First-principles data

| Formula | Symmetry | Case | Functional | Result |
|---|---|---|---|---|
| Ta₂NbIr | P4₂/mmc | silver replacing iridium (Ag_Ir), 1 in 8 | PBEsol | average DOS within approximately ±0.4 eV of the Fermi level 0.713 states/eV per atom |
| Mo₃ReS₆Te₂ | P1 | arsenic replacing sulfur (As_S) (site 6 of 6), 1 in 12 | rVV10 | average DOS within approximately ±0.4 eV of the Fermi level 0.266 states/eV per atom |
| In2ScAgPd2 | I4mm | - | PBEsol | average DOS within approximately ±0.4 eV of the Fermi level 0.345 states/eV per atom; formation energy referenced to the P4/mmm phases of In₂ScPd₃ and In₂ScAg₃ -5.843 meV atom⁻¹ |
| Au₈Ga₃Sn₂ | C2/m | - | HSE06 | average DOS within approximately ±0.4 eV of the Fermi level 0.262 states/eV per atom |